Mo–(CH₃)₃CN bond scission in surface-bound Mo((CH₃)₃CN)2Cl₂, yielding Mo((CH₃)₃CN)Cl₂* and (CH₃)₃CN*, on a (110) molybdenum surface with 14.3 coadsorbed Zn atoms per nm², lateral cell area: 1.75 nm²; harmonic transition-state theory on optB88-vdW//rev-vdW-DF2 (remark: the same calculation in rev-vdW-DF2 missed its lab check on clean surfaces' barriers; the barrier may be far too high, as the top wasn't joined to the reactant; no saddle, as the path falls straight to the products; may be too fast, as any rise to the separated fragments isn't counted); log₁₀ of the surface reaction probability per collision from the gas phase at 300 °C -2.8
α-quartz SiO2 [P3221], S on O's site next to Zr on Si's site, charge +3, spin 1/2, about C1 symmetry, nucleus: S with 1 O at 1.58 Å and 1 Si at 2.34 Å, part of the defect and with the most spin; PBEsol on HSE06 geometries (remark: the sign means little, as η is near 1); ³³S nuclear quadrupole coupling constant 34.1 MHz
Fe [Im-3m], Cl migration by the interstitial mechanism, ferromagnetic; RPBE (remark: not checked against measurements; the small cell strains the interstitial, raising its energy; the small cell strains the saddle, raising its energy); classical energy barrier to three-dimensional migration (no ZPE) 0.19 eV; activation barrier for 3D migration including zero-point vibrational energy 0.17 eV
aqueous-phase scission of the scandium–oxygen bond in Sc(OH)F(H₂O)-OSc(OH)₂(H₂O) (a molecular model for Sc₂O₃) by HCl, 3 additional explicit water molecules, 1 M preassociated etchant, incoming ligand binds to the metal first; r2SCAN-D4/SMD//B3LYP-D4 (remark: this method missed its lab check; includes the metal's uptake of water; the metal may hold too few waters; forms with a further bridge, which can be much lower, were left out); relative Gibbs energy of TS1 (Sc-Cl formation, 25 °C, separated reactants taken as zero) -96.2 kJ mol⁻¹; ΔG of the intermediate vs. separated reactants (bond intact, new ligand other than H2O on the metal, 25 °C) -130.3 kJ mol⁻¹; ΔG(isolated reactants → transition state 2) for cleavage of the Sc–O bond at 25 °C -83.5 kJ mol⁻¹
AlH(CH₃)₂Cl* + RuCl₃* → Al(CH₃)₂Cl* + RuHCl₃* step on the (110) surface of RuAl with mixed Al/Ru termination; rev-vdW-DF2 (remark: this method missed its lab check; an earlier saddle may be higher; the top lies below the separated reactants or products); activation energy relative to the separately adsorbed reactants -0.11 eV
baddeleyite (ZrO₂), complex formed by an oxygen vacancy and a scandium dopant on a zirconium site, charge +2, spin 1/2, on the O site with 3 Zr at a mean 2.09 Å, about C1 symmetry, nucleus: Zr with 6 O at 2.03 to 2.26 Å, 3.61 Å from the atom with the most spin; hybrid DFT (HSE06) (remark: the isotropic part lacks core polarization); ⁹¹Zr dipolar hyperfine term T (A∥ = a_iso + 2T) -0.29 MHz
TiN(001)/m-HfO₂(010)/TiN(001) stack, O atom (bonded to 3 Hf at 1.97 to 2.78 Å; 3.0 Å from the defect's centre; 4.5 Å into the monoclinic HfO2(010) from the electrode's outer plane) at interstitial O (4.1 Å into the monoclinic HfO2(010) from the electrode's outer plane) in a stack; r2SCAN ΔSCF (remark: atoms' shifts narrowly missed their lab check; one small model of the interface; the stack has a lower, rebuilt form; includes a wider rearrangement of the stack; atoms move off their sites; the oxide's binding energies are probably too high); O 1s BE (vs. EF, calibrated to one measured line) 530.69 eV
bare zinc-blende ZnS(110), etch step CH2F2(g) → CH2F (on 1 S) + F (on 1 Zn) (CH2F2 breaking its C-F bond), A = 1.22 nm² per surface cell; transition-state theory on HSE06-D3(BJ)//r2SCAN+rVV10 (remark: not checked against measurements); base-10 logarithm of the forward rate per unoccupied site in s⁻¹, from the gas at 1 Torr, 25 °C -18.3; base-10 logarithm of the forward rate per unoccupied site in s⁻¹, from the gas at 1 Torr, 250 °C -9.7; base-10 logarithm of the forward rate per unoccupied site in s⁻¹, from the gas at 1 Torr, 600 °C -4.9; log10 of the rate constant (s⁻¹) from the adsorbed state at 25 °C -12.9; log10 of the rate constant (s⁻¹) from the adsorbed state at 250 °C -2.2; log10 of the rate constant (s⁻¹) from the adsorbed state at 600 °C 3.4
hydroxylated α-Al₂O₃(0001) surface with 15.3 bridging OH groups per nm², band of the bend of CH bonded to two C and Ru (the 4th highest in wavenumber of 5 such; 2 modes per cell) at the reacting site after the step O-H* + RuCp2 → O-Ru(C5H5)* + CpH, A_cell = 1.4 nm²; r2SCAN+rVV10 (remark: the product may have lower forms); weight of the assigned motion in the band 78 %
polar orthorhombic (Pca21) Hf0.75Zr0.25O2 with Sr on 3.12% of the cation sites and compensating vacancies on 1.56% of the O sites, stress-free, one quasi-random Hf23Zr8SrO63 cell, uniform polarization reversal through the tetragonal structure; DFT-LDA (remark: not checked against measurements); ferroelectric switching energy barrier 58.2 meV per formula unit; total energy change on polarization reversal with the dopant configuration frozen 26.9 meV per formula unit; Ps = ΔP/2 along the c axis 51.8 μC cm⁻²
monoclinic HfO2 [P21/c], Al on Hf's site next to Nb on Hf's site, charge +1, spin 1/2, about C1 symmetry; DD-PBE0 on HSE06 geometries (remark: a lower, rearranged state exists); total spin-up minus spin-down population of the Al atoms -0.01 electrons; total spin-up minus spin-down population of the Hf atoms -0.02 electrons; total spin-up minus spin-down population of the Nb atoms 0.00 electrons; total spin-up minus spin-down population of the O atoms 1.03 electrons
step CH₃OH* + F* → CH₃O* + HF* on Rh(111) with a preadsorbed F coverage of 9.9 nm⁻², lateral cell area: 1.01 nm²; r2SCAN+rVV10//rev-vdW-DF2 (remark: not checked against measurements; an adsorbed state may be short-lived; the slab's lower magnetic state isn't used); reaction energy E_rxn, non-interacting separate adsorbates -0.52 eV